{"formula": "bare α-Al2O3(0001)", "case": "ordered monolayer of the thiol C12H23F3S (R-SH → RS* + H*, R = 12,12,12-trifluorododecyl, H* on a surface anion)", "xc": "r2SCAN+rVV10 on rev-vdW-DF2 geometries", "remark": "this kind of calculation missed its lab check; at one density or more, includes a rearrangement of the surface; at one density or more, a surface atom has sunk, which raises the work function, and another form may be as low", "packing density with the lowest energy per molecule (out of 2.56, 3.41 and 3.83) [molecules/nm²]": 3.41}